Calculated properties

r²SCAN+SOC run on WTaGeSi3 in Cm, no. 8 finished: density of states within about 0.2 eV of the Fermi energy = 0.220 states/eV per atom